Computed values

Calculations on a (110)-oriented surface of fluorite-type RaF2 (film thickness 6.7 Å) with DFT-HSE06 yield a computed smallest direct gap of 6.663 eV.

With vdW-DF2, we obtain for the (11-20) surface of B4PAsSb2 (R3m) (3.5 Å film) a computed smallest direct gap of 1.527 eV.

Calculations on the (100) surface of BeCN2 (I-4m2) (14.8 Å film) with HISS yield a computed smallest direct gap of 6.080 eV.

Calculations on a (11-20)-oriented surface of SrAuAs (P63/mmc) (film thickness 6.7 Å) with DFT-HSE06 yield a computed smallest direct gap of 0.256 eV.

With rev-vdW-DF2, we obtain for As2SSe2 (R-3m) a computed smallest direct gap of 0.298 eV.

With HSEsol, we obtain for a (001) film of CsNaZnS2 (about 8 Å thick (on the ordered crystal's own axes), with Se for the outermost S) a computed smallest direct gap of 2.851 eV.

Calculations on MgAg2GeTe4 (I-42m) with DFT-r2SCAN yield a computed smallest direct gap of 0.336 eV.

With DFT-PBEsol, we obtain for a (100)-oriented surface of RbAuS2 (Cmcm) (film thickness 5.7 Å) a computed smallest direct gap of 1.490 eV.

Calculations on a (11-20)-oriented surface of ordered Hg0.8Zn0.2Se0.4Te0.6 (R3m) (film thickness 8.9 Å) with HISS yield a computed smallest direct gap of 1.679 eV.

With SCAN+rVV10, we obtain for CrSi2 (Fddd) a computed smallest direct gap of 0.583 eV. As measured, CrSi2 (P6222) has a smallest direct gap of 0.67 eV (optical absorption).

Calculations on ordered PbS0.25Se0.5Te0.25 (R3m) with optPBE-vdW yield a computed smallest direct gap of 0.570 eV.

With DFT-PBEsol, we obtain for a (100)-oriented surface of Rb2CdF2Cl2 (I4/mmm) (film thickness 9.1 Å) a computed smallest direct gap of 3.881 eV.